Calculated properties

1. trimolybdenum silicide (#223), N bound to the Mo vacancy, N adjacent to 1 Si and 3 Mo: r2SCAN+rVV10 on rescaled r2SCAN geometries (remark: not checked against measurements) interstitial N–vacancy binding energy without zero-point correction (positive = attractive) 1.83 eV, trapping energy of interstitial nitrogen at the vacancy (positive if trapping is favourable, including r2SCAN zero-point energy) 1.87 eV
2. cobalt monosilicide (#198), N bound to the Co vacancy, N adjacent to 3 Si and 1 Co: RPBE on rescaled r2SCAN geometries (remark: not checked against measurements) interstitial N–vacancy binding energy without zero-point correction (positive = attractive) 0.73 eV, trapping energy of interstitial nitrogen at the vacancy (positive if trapping is favourable, including r2SCAN zero-point energy) 0.75 eV
3. titanium disilicide (#63), N bound to the Ti vacancy, N adjacent to 3 Si and 1 Ti: r2SCAN (remark: not checked against measurements) interstitial N–vacancy binding energy without zero-point correction (positive = attractive) 1.07 eV, E_bind(N_i–vacancy) incl. ZPE (attraction positive) 1.06 eV
4. platinum dialuminide (#225), N bound to the Al vacancy, N–Al coordination number 4, V_Al rearranged to V_Pt + Pt_Al: r2SCAN (remark: not checked against measurements; the lowest interstitial has a host atom off its site, which may take a high barrier to reach; in the undisturbed crystal it would dissolve less, bind to vacancies much more strongly and perhaps move faster; a site further from the vacancy may bind it more) interstitial N–vacancy binding energy without zero-point correction (positive = attractive) 0.03 eV, E_bind(N_i–vacancy) incl. ZPE (attraction positive) 0.03 eV